Formula & Symmetry & Method & Remark & ΔE$_f$ [eV/atom] \\
\hline
WVS3Se & P3m1 & DFT (LDA) & doubtful: it includes the strain energy of another functional's geometry & -0.9 \\